[DFT-PBEsol] AlGaAu (R-3m, No. 166): average DOS within approximately ±0.4 eV of the Fermi level = 0.278 states/eV per atom
[LAK] AuPd (R-3m, No. 166), Ga(Au) defect, 1 in 16: average DOS within approximately ±0.4 eV of the Fermi level = 0.545 states/eV per atom
[DFT (r2SCAN)] PtTi3Si4 (Pm, No. 6), Al(Si) defect (site 2 of 4), 25% Al: average DOS within approximately ±0.4 eV of the Fermi level = 0.526 states/eV per atom
[DFT (r2SCAN)] Hf2TiZrC2N2 (P4/mmm, No. 123), neutral v(Hf) defect, 32-atom cell: average DOS within approximately ±0.4 eV of the Fermi level = 0.239 states/eV per atom
[r2SCAN+rVV10] MoTaTe4 (P-6m2), Sc substituting for Mo, 1 in 4 (remark: doubtful: the cells may differ in a second way, such as a distortion that only some of them made, so their differences needn't come from the stated change): average DOS within approximately ±0.4 eV of the Fermi level = 0.654 states/eV per atom
[TPSS] rock-salt hafnium carbide, neutral B(i) defect, 32-atom cell: average DOS within approximately ±0.4 eV of the Fermi level = 0.184 states/eV per atom
[DFT (r2SCAN)] Ti2HfC3 (P-3m1, No. 164), neutral O(i) defect, 24-atom cell: average DOS within approximately ±0.4 eV of the Fermi level = 0.148 states/eV per atom
[DFT-PBEsol] Ta2Nb4C3 (C2/m): average DOS within approximately ±0.4 eV of the Fermi level = 0.415 states/eV per atom